Calculated properties

Compound	Symmetry	Case	Method	Remark	Result
NH2- and NH-covered beta-phase Si3N4(0001) (6.0 and 6.0 per nm², respectively)	-	N atom (in C4H14N3Ti; bonded to 2 H and Ti; donating an H bond to N) of the adsorbed product of the step N-Ti(NMe2)3* + NH3 → N-Ti(NH2)(NMe2)2* + HNMe2 (earlier: Ti(NMe2)4 binds at N-H and loses NMe2 as HNMe2), surface coverage 0.67 nm⁻²	r2SCAN ΔSCF on r2SCAN+rVV10 geometries	its lab check passed, but had no case like this; the product may have lower forms	N 1s binding energy (referenced to the vacuum level of the adsorbate-free surface, calibrated to one measured line) 401.62 eV; E_B(N 1s) − E_B(substrate N 1s) 1.20 eV; N 1s CLS in the initial-state approximation, relative to the substrate peak 0.75 eV; final-state term of ΔE_B(N 1s) relative to the substrate peak 0.45 eV
amorphous InGaZnO4 quenched at 270 K/ps	-	O atom (bonded to 2 In, 1 Ga and 1 Zn at 2.00 to 2.16 Å), no defects, quench #8	LAK on r2SCAN geometries	such values missed their lab check; a learned potential made the glass	C_Q (e²qQ/h) of ¹⁷O 2.30 MHz
AlN	P63mc	Mg on Al's site at the threading screw (c-type) dislocation, Burgers vector [0001], line along [0001], lowest core structure found, one defect per 10.0 Å of line	r2SCAN	this method missed its lab check in Si	defect–dislocation binding energy for q = -1, positive for attraction 1.90 eV; defect–dislocation binding energy for q = 0, positive for attraction 3.23 eV
[As(C2O4)(OH)(H2O)] in water	-	seesaw, singlet, ligand bound by 2 carboxyl O; ligand, in any protonation state: oxalate	B3LYP-D4/C-PCM with 12 explicit outer waters	-	average As–O(carboxyl) bond length 1.960 Å; mean As–O(hydroxido) bond length 1.784 Å; mean As–O(water) bond distance 2.296 Å; number of hydrogen bonds accepted from the solute by outer-shell water molecules 3; n_HB accepted from outer-shell waters 4